Simulation summary

Compound; Space group; System; Method; Remark; Maximum site-projected spin moment [μB]
Mg3Mn3Se4Te2; P3m1, trigonal; +2% equibiaxial strain in (0001); LDA; not the ground state; 4.834